Calculated properties

We ran DFT (r2SCAN) on the 90-degree Shockley partial in aluminum antimonide (AlSb) [#216] (Burgers vector 1/6⟨112⟩, line along ⟨110⟩, glide plane (111), core structure: glide set, with the single-period reconstruction, dipole array with cores 21 Å apart) (remark: not checked against measurements; the cell has little or no gap, so it may not be converged) and found that its shortest Al-Sb bond length at the Sb core is 2.62 Å, its max. Al-Sb bond length, Sb core is 2.76 Å and its homonuclear Sb-Sb bond length, Sb core is 3.12 Å.